Computed values

r2SCAN gives K2Pd2US4 (C2/m) an E_form of -1.24 eV per atom.
r²SCAN+U+rVV10 predicts that TlAgMn2Br6 (C2/c) has an E_form of -0.94 eV per atom.
r²SCAN+rVV10 predicts that Na4La3NpTe8 (R-3m) has an E_form of -1.57 eV per atom.
r2SCAN predicts that Au4SnBi (F-43m) has an E_form of 0.03 eV per atom.
r²SCAN+rVV10 predicts that BaCuCrTe3 (P21/m) has an E_form of -0.89 eV per atom.
r²SCAN+rVV10 predicts that Hg3In2Se5S (R3) has an E_form of -0.44 eV per atom.
r2SCAN gives La3ScAg4 (P4/mmm) an E_form of -0.24 eV per atom.
r²SCAN+rVV10 predicts that NaRe2O2Cl6 (Immm) has an E_form of -1.36 eV per atom.